With r2SCAN, we obtain for cubic V6GaGe (space group Pm-3, #200) a Drude plasma energy ħΩ_p of 2.34 eV, a root-mean-square Fermi velocity of 1.58 ×10⁵ m/s and an electrical resistivity times electron MFP of 15.3 ×10⁻¹⁶ Ω m².

Calculations on KTlPbSe2 (space group C2/m) with r2SCAN+rVV10 shifted to the HSE06 gap yield a long-wavelength index of refraction of 2.85, an ε∞ of 8.12, a n at 589 nm of 3.59, a birefringence in the long-wavelength limit of 0.438, a double refraction for 589 nm light of 1.362 and a direct-transition absorption onset at α = 1 × 10⁴ cm⁻¹ of 1.52 eV.

With r2SCAN, we obtain for orthorhombic Mo3Mn3B8 (space group Pmm2, #25) a shear modulus μ of 197 GPa, an elastic modulus (E) of 475 GPa, a lateral contraction ratio ν of 0.20, a density of 7.21 g/cm3, a K of 265 GPa and an AU of 0.05.

With r2SCAN, we obtain for orthorhombic Ir5PdAl6 (space group Cmmm, #65) a Fermi-level density of states of 0.29 per eV per atom.